{"compound": "wurtzite AlN:Si with 18.8% cation-site substitution and 6.25% of cation sites vacant for charge compensation", "system": "zero external stress, random alloy modelled by one Al36Si9N48 SQS", "method": "DFT-LDA", "remark": "not checked against measurements", "a-axis lattice constant [angstrom]": 3.061, "c [angstrom]": 4.914}